Simulation summary

Compound & System & Method & Formation energy [eV] \\
\hline
ZnBi$_{2}$F$_{12}$ & neutral fluorine vacancy (site 1 of 6) in a sheet, vs. pure elements, 30 atoms/cell & PBEsol & 1.73 \\